First-principles data

formula  space group  system  method  remark  result
CuAl2  I4/mcm  zirconium diffusion by exchange with a vacancy, on Al's site, paired with a vacancy of Al  PBEsol on r2SCAN geometries  the same calculation in r2SCAN missed its lab check; an upper bound  activation energy of diffusion at a fixed vacancy concentration 0.65 eV
gaseous Rh(acac)3  -  name: tris(acetylacetonato)rhodium  ωB97M-V//ωB97X-D3(BJ)  -  change in the cation's energy on relaxing from the neutral's geometry -0.27 eV
(111)-oriented bixbyite In2O3 with a bare surface  -  surface O atom (bonded to 3 In; level with the surface's top heavy atom; one of 3 alike)  HSE06 ΔSCF on r2SCAN+rVV10 geometries  -  core-level O 1s binding energy (from the vacuum level, calibrated to one measured line) 534.05 eV; core-level O 1s binding-energy shift (relative to the substrate's own line) -0.85 eV
reaction H2* → 2 H* on Ir(111) precovered with 2.5 (MeCp) per nm²  -  1.61 nm² cell  RPBE//rev-vdW-DF2  not checked against measurements  reaction energy (each species adsorbed separately) -0.44 eV
amorphous indium gallium zinc oxide with an atomic ratio of In:Ga:Zn = 4:2:3  -  O atom (bonded to 1 In and 3 Zn; 3.72 Å from the defect) at interstitial H (charge -1; as a hydroxyl; nearest metals Ga at 2.3 Å, Zn at 2.5 Å, Zn at 2.5 Å, Zn at 2.5 Å and Ga at 2.6 Å)  LAK on r2SCAN geometries  such values missed their lab check; a learned potential made the glass; it may ionize in a larger cell; metals trap two of the electrons, and in HSE06 such forms are almost never as stable as charge +1  quadrupole coupling C_Q of ¹⁷O -2.51 MHz
6-cation-layer α-Al2O3(11-20) slab (corundum, R-3c) in vacuum  -  indexed on a 4.8 × 4.8 × 13.0 Å cell, with 2 NH3 taken up on each face per 36 Å² cell  r2SCAN+rVV10  not checked against measurements; sensitive to the arrangement of H; the k-mesh can miss a band edge  electron affinity (from the bulk band edge, mean of both faces) -1.67 eV
reaction cyclo[CH(Si)CHCHCHCH]* → (Cp)* + Si* on Ni-terminated δ-Ni2Si(100) (axes b < a < c)  -  -  optB88-vdW//rev-vdW-DF2  the same calculation in rev-vdW-DF2 missed its lab check  activation barrier from the adsorbed reactant 0.63 eV
dissociative electron ionisation of an isolated MoF2Cl3 molecule giving neutral MoFCl3, F⁺ and 2 outgoing electrons  -  -  r2SCAN-D4//ωB97X-D3(BJ)  not checked against measurements  thermochemical threshold energy at 0 K 21.34 eV
surface reaction CH2CCCCH2(a) → CH2CC(a) + CH2C(a) on (Sc,Si)-terminated ScSi(010) in the c < a < b axis convention  -  -  harmonic transition-state theory on r2SCAN+rVV10//rev-vdW-DF2  the same calculation in rev-vdW-DF2 missed its lab check on barriers  log10 of the forward rate constant in s⁻¹ (200 °C) -1.4; log10 of the forward rate constant in s⁻¹ (300 °C) 1.1; log10 of the forward rate constant in s⁻¹ (400 °C) 2.9; log10 of the backward rate constant in s⁻¹ (300 °C, per site at unit coverages) 2.8; log10 of the reaction probability per collision from the gas (300 °C) 0.0
Si-I  -  point defect Ir_i, net spin 1 μB at charge 0 and 0 μB at charge -1  DD-r2SCAN  such values missed their lab check  vertical emission energy if radiative (electron capture at charge 0) 0.35 eV; vertical photoionization energy (electron release from charge -1) 0.72 eV; vertical emission energy if radiative (hole capture at charge -1) 0.43 eV; vertical photoionization energy (hole release from charge 0) 0.80 eV
single gas-phase pair of neutral K and Fe atoms  -  lowest electronic state found, relative to the separate atoms  scalar-relativistic MP2  not checked against measurements; far from CCSD(T), as second order isn't enough  interaction energy (1.2 Å apart) 25.44 eV; interaction energy (1.3 Å apart) 15.98 eV; interaction energy (1.4 Å apart) 10.75 eV; interaction energy (1.5 Å apart) 6.984 eV
Al/Sc-terminated Al3Sc(111) with one Al atom 4.9 Å below the surface replaced by O  -  O relaxes off the site  rev-vdW-DF2  this method missed its lab check on pure metals  substitution energy (O taken from gaseous H2O minus H2, Al returned to solid Al) 0.25 eV